Calculated properties

At the GGA-PBEsol level, Pt12SnPb3 (Im-3m) shows an energy of mixing ΔE_mix (reference states: Pt3Sn and Pt3Pb, both in space group Pm-3m) of 0.830 meV per atom.